DFT results

o-HfO₂ (space group Pca2₁, #29), (Al_Hf + Si_Hf) complex, charge 0, spin 1/2, about C1 symmetry, nucleus: Al with 5 O at 1.86 to 1.95 Å, part of the defect, 1.95 Å from the atom with the most spin
functional: DD-PBE0 on HSE06 geometries
remark: a lower, rearranged state exists; the electron may be partly the host's own
quadrupole coupling eQVzz/h of ²⁷Al: -4.43 MHz
net spin on the atom (in its Voronoi cell): -0.009 electrons